Zn5Te4Se(11-20) slab (space group #156), Zn5Te4Se-terminated, with Zn5Te4Se beneath / r²SCAN+rVV10 / γ_surf: 0.37 J m⁻²
ZnMgS2(010) slab (space group #33), ZnMgS2-terminated, with ZnMgS2, pattern: 1 of 2 that end so beneath / DFT-r2SCAN / directionally averaged tensile surface stress: 0.1 N/m